DFT results

r2SCAN run on Zn₂In₃Sn (P4̄m2) finished: formation energy = 0.03 eV per atom
r2SCAN run on NF₃ (P6₃mc), (101̄0) surface finished: ionization energy = 9.04 eV
r2SCAN run on TiFeIrAl (F4̄3m), (110) surface, without spin polarization finished: work function = 4.60 eV
HSE06+D3 run on MgAs₂Te₄ (R3̄m) finished: magnetic moment = 0.00 μB per atom
r2SCAN run on Na₂CaMg₃Al₂S₈ (P1) finished: largest coupling of a longitudinal thickness vibration = 15.6 %, largest longitudinal piezoelectric strain coefficient = 33.6 pC/N, largest longitudinal piezoelectric stress coefficient = 0.79 C/m², largest transverse coefficient e31,f of a clamped film = 0.96 C/m², largest longitudinal piezoelectric voltage coefficient = 346.2 mV m/N, largest harvesting figure e31,f²/ε = 12.6 GPa
r2SCAN run on Zr₈Ta₃SbO₂₆ (Pnc2) finished: volume = 10.8 Å³ per atom
linear response in PBEsol run on CoNi₃P₈ (R3̄) finished: electron-phonon coupling λ = 0.44
Boltzmann equation in r²SCAN+rVV10 run on TlHg3Cd3SnAs3Se12 (R3) finished: mean width of the phonons, as a share of their frequency, in r2SCAN with dispersion forces at 300 K = 8.4 %
r²SCAN+rVV10 run on Zr₂Co₂SnTe (P4̄m2) finished: magnetic moment = 0.00 μB per atom
HSE06 run on BaPtO3 (Pnma) finished: volume = 15.5 Å³ per atom
r2SCAN run on Lu5YN4 (R-3m) (remark: the magnetic order is undecided) finished: largest atomic moment = 0.39 μB, magnetisation = 0.11 T, size of the spin polarisation at Fermi level = 61 %
r²SCAN+rVV10 run on goethite (FeO(OH)) (Pnma) finished: free path beyond which half of the heat is carried at 300 K by the Boltzmann equation in r2SCAN = 46.0 nm, share of the heat-carrying phonons' scattering that is by four-phonon collisions at 300 K by the Boltzmann equation in r2SCAN = 4.5 %
r²SCAN+rVV10 run on CrN₂H₂ (P6₃/mmc) finished: magnetic moment = 0.00 μB per atom
r2SCAN run on LiCaSn (P-6m2), (10-12) surface finished: surface energy = 0.80 J/m²
r2SCAN run on NaInS2 (R-3m) finished: electronic permittivity = 5.34, lowest optical vibration = 124 cm⁻¹, highest vibration at Γ, with the longitudinal shift = 316 cm⁻¹, largest principal refractive index = 2.41, mean Born charge of In = 3.24 e
r2SCAN run on CaZnO2 (R-3m) finished: volume = 15.9 Å³ per atom
r2SCAN run on zinc-blende MnSe (F4̄3m) finished: magnetic moment = 0.00 μB per atom
HSE06 run on Ba₂MgC₆O₆N₆ (R3̄) finished: computed least direct gap = 5.75 eV, density = 3.78 g/cm³
r2SCAN run on CaPr3Zn2 (P4/mmm) finished: formation energy = -0.21 eV per atom
Meep, on r²SCAN run on LaNiP (P6₃/mmc) finished: wire-grid extinction ratio at 248 nm = 30.7 dB, wire-grid transmittance at 248 nm = 45 %
r2SCAN run on wurtzite AlN, temperature: 300 finished: lattice thermal conductivity in its best direction at 300 K by the Boltzmann equation in r2SCAN = 349.29 W/(m K), mean lattice thermal conductivity with one isotope of each element at 300 K by the Boltzmann equation in r2SCAN = 337.02 W/(m K), share of the heat-carrying phonons' scattering that is by four-phonon collisions at 300 K by the Boltzmann equation in r2SCAN = 2.0 %, free path beyond which half of the heat is carried at 300 K by the Boltzmann equation in r2SCAN = 273.3 nm, lattice thermal conductivity along a at 300 K by the Boltzmann equation in r2SCAN = 349.29 W/(m K), lattice thermal conductivity along b at 300 K by the Boltzmann equation in r2SCAN = 349.29 W/(m K); vs experiment: thermal conductivity 180 W/(m K) (ceramic, sintered)
r2SCAN run on TiSnCl6 (R3) finished: electronic permittivity by r2SCAN = 6.24
r2SCAN run on Ag₃SeS₂ (I4̄m2) finished: spin polarisation of the current, negative for the minority spin = 0.00 %, lowest plasma frequency of any direction = 4.45 eV, highest plasma frequency of any direction = 4.79 eV, resistivity times mean free path = 11.0 10⁻¹⁶ Ω m², resistivity times mean free path, along the best axis = 10.4 10⁻¹⁶ Ω m², resistivity times mean free path, along the worst axis = 12.3 10⁻¹⁶ Ω m²
r2SCAN run on TiVC₂ (P6₃/mmc) finished: largest atomic moment = 0.45 μB, magnetisation = 0.19 T, size of the spin polarisation at Fermi level = 37 %, lead of parallel spins over the best other order = 5 meV per magnetic atom
HSE06 run on Pb₂O₃ (Pnma) finished: magnetic moment = 0.00 μB per atom
Boltzmann equation in r²SCAN+rVV10 run on InGa₂AlSb₄ (I4̄2m), temperature: 300 finished: mean lattice thermal conductivity at 300 K by the Boltzmann equation in r2SCAN = 17.35 W/(m K), lattice thermal conductivity in its worst direction at 300 K by the Boltzmann equation in r2SCAN = 15.58 W/(m K), ratio of the best direction's lattice thermal conductivity to the worst's at 300 K by the Boltzmann equation in r2SCAN = 1.17, mean width of the phonons, as a share of their frequency, at 300 K by the Boltzmann equation in r2SCAN = 0.57 %, share of the lattice thermal conductivity that is tunnelling between modes at 300 K by the Boltzmann equation in r2SCAN = 0.58 %
r²SCAN, of the electrons alone, at long wavelengths run on Sr₄Hf₃Si(BO₃)₈ (R3̄) finished: birefringence = 0.119, refractive index = 1.758
r²SCAN+rVV10 run on GaSb₃O₆ (P2₁), (001) surface finished: ionization energy = 5.56 eV
HSE06+D3 run on InGaAl₃BiSb₄ (R3m) finished: computed band gap = 0.84 eV
r2SCAN run on K₃As₄OBr₂Cl₄F₇ (P1), (010) surface finished: surface energy = 0.12 J/m²
r²SCANh run on Y2Te3 (Immm) finished: magnetic moment = 0.00 μB per atom
r²SCAN+rVV10 run on TlV₃O₉ (Cc) finished: magnetic moment = 0.00 μB per atom